With one-shot HSE06 on r2SCAN+rVV10 orbitals and geometries, we obtain for a T-phase (P42/nmc) HfO2 (110) film with 2 layers of metal ions and vacuum on both sides (Miller indices refer to a 3.6 × 3.6 × 5.2 Å cell, 2 O per 26 Å² cell on each surface replaced by 2 F each) (remark: not checked against measurements; the film left that phase as it relaxed, and what it became depends on the search; the k-mesh can miss a band edge) an ionisation energy (mean of both faces) of 8.52 eV, an electron affinity (mean of both faces) of 2.05 eV and a calculated band gap (counting any surface states) of 6.46 eV. Calculations on the SiCl2I2* → SiClI2* + Cl* step on the Si-terminated PtSi(011) slab (axes b < a < c) with RPBE//rev-vdW-DF2 (remark: not checked against measurements; a pose with a barely broken bond is lower; a bond is so stretched that an adsorbate may be little more than its pieces) yield a reaction energy (each species adsorbed separately) of -1.45 eV.